Calculated properties

* LuGa2AlO6 [R-3]: HSE E_form -2.55 eV per atom
* MgRu2B2 [P4/mbm]: AM05 E_form -0.26 eV per atom